| crystal | symmetry | functional | remark | net magnetic moment μ [μB per atom] |
|---|---|---|---|---|
| β-MnO2 | P42/mnm | r2SCAN+rVV10 | - | 0.00 |
| Ca7MgSi8Te8O48 | P312 | r2SCANh | - | 0.00 |
| Au2ZnGa2 | P-3m1 | r²SCAN | - | 0.00 |
| ordered Hg0.75Cd0.25S | I-42m | r2SCAN+rVV10 | - | 0.00 |
| Ag8Hg3Ge4MoTe8S8 | P1 | r2SCAN+rVV10 | - | 0.00 |
| Rb2MnF4 | I4/mmm | r2SCAN+U+rVV10 | - | 0.00 |
| Cs2Na2Bi | R-3m | r2SCAN+rVV10 | the magnetic order is undecided | 0.00 |
| B1 YBi | - | GGA-PBEsol | - | 0.00 |
| Co10SnB3 | Fm-3m | r²SCAN | - | 0.81 |
| Ca16Mo15SiO48 | P-1 | r2SCAN+U | - | 0.03 |
| FeSiB | Cmcm | r²SCAN | - | 0.83 |
| TlSc24In7S48 | R3 | r2SCANh | - | 0.00 |